Task: estimate the HSE06 result for Mo2Ru3Ni in P3m1.
Answer: N(E) within ~0.2 eV of EF 0.787 states/eV per atom

Q: What does TM give for the (100) CaPt2GaSi surface in P4/nmm (8.3 Å thick film)?
A: The N(E) within ~0.2 eV of EF is 0.511 states/eV per atom.

Task: estimate the r2SCAN result for the (001) surface of YNiAu in P21/c (13.7 Å film).
Answer: N(E) within ~0.2 eV of EF 0.639 states/eV per atom

Q: What does r2SCAN give for the (11-20) IrCo3Ni surface in R3m (3.8 Å thick film)?
A: The N(E) within ~0.2 eV of EF is 0.920 states/eV per atom, the spin polarization near the Fermi level is -58.46 % and the maximum spin magnetic moment on a single atom is 2.135 μ_B.

Task: estimate the HSE06 result for TaMnRuGa in F-43m.
Answer: N(E) within ~0.2 eV of EF 0.433 states/eV per atom, spin polarization near the Fermi level -99.65 % and maximum spin magnetic moment on a single atom 1.758 μ_B

Q: What does PBEsol give for the (10-10) Ti2Co3Ga surface in P-3m1 (7.1 Å thick film)?
A: The N(E) within ~0.2 eV of EF is 0.836 states/eV per atom and the maximum spin magnetic moment on a single atom is 0.000 μ_B.

Task: estimate the WC result for a (001) thin film of WAl (roughly 12 Å in thickness, a {100} face of the cubic parent, outermost aluminum substituted with silicon).
Answer: N(E) within ~0.2 eV of EF 0.406 states/eV per atom

Q: What does PBEsol give for the (010) surface of La3Ni4Ga2 in C2/m (6.3 Å film)?
A: The N(E) within ~0.2 eV of EF is 0.929 states/eV per atom.

Q: What does optB88-vdW give for a (001) film of Ta3GeSi5 (about 13 Å thick ({0001} on the underlying hexagonal axes))?
A: The N(E) within ~0.2 eV of EF is 0.647 states/eV per atom.

Task: estimate the PBEsol result for the (001) SrNi2In2 surface in C2/m (9.6 Å thick film) (remark: doubtful).
Answer: N(E) within ~0.2 eV of EF 0.749 states/eV per atom

Task: estimate the PBEsol result for the (001) surface of Y4Ga2N in I4/mmm (14.8 Å film).
Answer: N(E) within ~0.2 eV of EF 0.512 states/eV per atom

Task: estimate the HISS result for the (110) Nb3IrPt2 surface in P4/mmm (6.0 Å thick film).
Answer: N(E) within ~0.2 eV of EF 0.859 states/eV per atom

Q: What does HSE06 give for the (10-10) Sc4Pd2CuIn surface in R-3m (5.4 Å thick film)?
A: The N(E) within ~0.2 eV of EF is 0.565 states/eV per atom.

Task: estimate the r2SCAN+D3(BJ) result for the (11-20) ordered Ta0.5Nb0.5W2 surface in P-3m1 (9.0 Å thick film).
Answer: N(E) within ~0.2 eV of EF 0.658 states/eV per atom

Task: estimate the r2SCAN+D3(BJ)-ATM result for Mg2Hf2Pt3 in R-3m.
Answer: N(E) within ~0.2 eV of EF 0.371 states/eV per atom

Q: What does HSE06 give for the (001) surface of HfB12 in Fm-3m (3.7 Å film)?
A: The N(E) within ~0.2 eV of EF is 0.329 states/eV per atom.

Q: What does PBEsol give for the (110) surface of Ir2ZnGa in P4/mmm (12.7 Å film) (remark: doubtful)?
A: The N(E) within ~0.2 eV of EF is 0.620 states/eV per atom.

Q: What does r2SCAN give for CrMnCoSi in F-43m?
A: The N(E) within ~0.2 eV of EF is 0.323 states/eV per atom, the mean Fermi speed is 4.500 10⁵ m/s, the spin polarization near the Fermi level is 94.33 % and the maximum spin magnetic moment on a single atom is 3.533 μ_B.

Q: What does PBEsol give for the (10-10) Ti6CoS2 surface in P-62m (11.6 Å thick film)?
A: The N(E) within ~0.2 eV of EF is 0.890 states/eV per atom, the spin polarization near the Fermi level is 2.56 % and the maximum spin magnetic moment on a single atom is 0.440 μ_B.

Q: What does r2SCAN+D4 give for the (110) surface of AuCu4 in I4/mmm (7.7 Å film)?
A: The N(E) within ~0.2 eV of EF is 0.284 states/eV per atom.

Task: estimate the PBEsol result for Hf2GaN in P63/mmc.
Answer: N(E) within ~0.2 eV of EF 0.296 states/eV per atom, Voigt–Reuss–Hill shear modulus 106.6 GPa, Hill-averaged Young's modulus 264.8 GPa, C11 308.7 GPa, C12 94.71 GPa and C13 115.4 GPa

Task: estimate the PBEsol result for the (11-20) Hf3Co2NiSi3 surface in P3m1 (5.9 Å thick film).
Answer: N(E) within ~0.2 eV of EF 0.848 states/eV per atom

Q: What does r2SCAN give for a (0001) thin film of Au8AgZn6 (thickness: approx. 11 Å, indexing: ordered cell, substitution: Cu for outermost Au) (remark: doubtful)?
A: The N(E) within ~0.2 eV of EF is 0.292 states/eV per atom.

Q: What does r2SCAN+SOC give for the (10-10) Mg3La3Ir2Au surface in P-62m (19.6 Å thick film)?
A: The N(E) within ~0.2 eV of EF is 0.628 states/eV per atom.